Simulation summary

When Sc4RuIr3 (Im-3m) is calculated with LDA (VWN) (remark: doubtful: it includes the strain energy of another functional's geometry), the excess enthalpy over a mechanical mixture of Pm-3m ScIr and Pm-3m ScRu is -40.20 meV atom⁻¹.